trigonal SnPt3Te8 (P-3m1, No. 164) / r2SCAN+D3(BJ) / a-axis length 4.069 Å / lattice parameter c 21.87 Å / ρ 9.134 g cm⁻³ / average nearest-neighbor distance 2.770 Å / shortest Te–X distance (X in the first shell) 2.696 Å / longest Te bond length in the first coordination shell 3.468 Å
trigonal TaMoCN (P3m1, No. 156) / r2SCAN / a-axis length 2.935 Å / lattice parameter c 22.99 Å / ρ 11.73 g cm⁻³ / average nearest-neighbor distance 2.199 Å / shortest N–X distance (X in the first shell) 2.172 Å / longest N bond length in the first coordination shell 2.257 Å